Calculated properties

hexagonal ZnTe [P6₃mc] / r²SCAN, for one domain at 0 K / size of the longitudinal piezoelectric coefficient d along c 1.7 pC/N
OsZrH₆ [F-43m], element: H / a learned potential, harmonic, on a structure that the potential relaxed and DFT didn't / lowest optical phonon at Γ (negative if imaginary) by a learned potential 184 cm⁻¹ / highest phonon at Γ without the LO shift by a learned potential 2075 cm⁻¹ / lowest phonon among the waves that double the cell (negative if imaginary) by a learned potential 78 cm⁻¹ / most imaginary phonon (negative, or 0 if there is none) by a learned potential 0 cm⁻¹ / top of the phonon spectrum by a learned potential 2084 cm⁻¹ / mean phonon frequency by a learned potential 901 cm⁻¹
LiI₃ [P4₂/m] / r²SCAN+D4 / density 3.71 g/cm³
Ga₂Ca₃As₄ [C2/c] / r²SCAN+rVV10 / volume 23.9 Å³ per atom